DFT results

| Compound | Space group | System | Method | Remark | Result | expt. |
|---|---|---|---|---|---|---|
| MnS | P63/mmc | - | DFT (PBE) | doubtful | DOS within ~0.2 eV of EF 0.331 states/eV per atom | - |
| InGaNAs | R3m | - | PET-MAD-S 1.6 (machine-learned potential) | without LO-TO splitting | highest optical phonon frequency at Γ 556 1/cm | - |
| trigonal Te | - | uniaxially strained by -3% along [1-100] | DFT-LDA | doubtful: the gap is so narrow that the bands may be crossed or inverted | calculated minimum direct energy gap 0.029 eV | unstrained Te (P3121): band gap = 0.33 eV (298 K) |
| Mn3Si | Pm-3m | - | PET-OMat-S (machine-learned potential) | - | lowest zone-center optical phonon frequency (negative if imaginary) 239.5 1/cm | - |
| O3-NaCoO2 | R-3m | at 5 GPa | DFT (PBE) | - | directionally averaged hole effective mass (harmonic mean) 4.329 m_e | - |
| CsScNb2O7 | P4/mmm | - | DFT (PBEsol) | - | ΔEf -2.65 eV/atom | - |
| CsCl-type InRh | Pm-3m | - | DFT (PBEsol) | without LO-TO splitting | highest optical phonon frequency at Γ 179 1/cm | - |
| 2H-WSe2 | - | at 1 gigapascals | PBE+D3(BJ) | - | volume strain εV -1.830 % | - |